CCSD(T)-corrected RPA+rSE//r²SCAN+rVV10 run on SiH4/α-cristobalite SiO2(101) with 4.9 NH2 nm⁻², molecular adsorbate, areal density 0.61 nm⁻² (remark: not checked against measurements; the surface is metastable, as it has a lower form) finished: adsorption energy (negative if bound) = -0.20 eV